Simulation summary

crystal, space group, theory, maximum TSM electromechanical coupling k² [%], "max. e31,f (clamped film) [C/m2]", "maximum harvesting FOM (e31,f)²/(ε_0ε_r) [GPa]"
Na6MnO4, P63mc, r2SCAN+U and HSE06, 1.6, 0.26, 0.85